Simulation summary

Compound, Case, Theory, Remark, Energy of the final state relative to the neutral passivated site alone and HCl in the gas [eV]
a Si dangling bond (backed by two Ge and one O) near the interface of HfO2/SiO2 on Si0.75Ge0.25(001) strained to Si, "0.4 Å into the Si0.75Ge0.25 from interface 4, the lower (001) face of Si0.75Ge0.25 against SiO2, total charge 0, reaction: among the atoms of Si-H + HCl, a step that breaks Si-H, O-H and Hf-Cl and forms Si-Cl and H-H", HISS, one path at one site in one model; the products have a lower arrangement; not checked against measurements, -0.31
Si dangling bond back-bonded to two Si and one O near the interface of the HfO₂/SiO₂/Si(001) stack, "0.6 Å into the Si from interface 1, the upper (001) face of Si against SiO2, total charge 0, reaction: Si-H + HCl → Si-Cl + H2", r²SCAN, one path at one site in one model; the products have a lower arrangement; not checked against measurements, -0.04